1. short-circuited Ir(111)/Hf0.5Zr0.5O2(111)/Ir(111) capacitor with the film in the ferroelectric Pca2_1 phase, 6 cation planes thick, ordered alloy, fcc Ir strained to fit the film, abrupt single-domain model, polarization counted from cubic fluorite, with 1/2 O added and 1/2 H added for each outermost cation at its top interface, polarized away from the top interface, at the interface that the polarization points toward: r2SCAN+rVV10 (remark: not checked against measurements) number of contacts per unit area between film Hf and electrode Ir atoms 13.3 per nm², minimum Hf(film)–Ir(electrode) interatomic distance d_min 2.96 Å, avg. contact length, film Hf to electrode Ir 3.29 Å
2. shorted capacitor of tetragonal (P42/nmc) Hf0.5Zr0.5O2 (100) between O-ended IrO2(100) electrodes, 8 cation planes thick, ordered alloy, clamped to the polar phase's lattice, pseudocubic indices, fourfold axis in the plane along the polar phase's long axis, rutile IrO2 strained to fit the film, abrupt single-domain model, at the narrower of its two interfaces: r2SCAN+rVV10 (remark: not checked against measurements; an electrode reconstructed; the film reconstructed here) number of contacts per unit area between film Hf and electrode Ir atoms 7.6 per nm², minimum Hf(film)–Ir(electrode) interatomic distance d_min 2.91 Å, avg. contact length, film Hf to electrode Ir 3.46 Å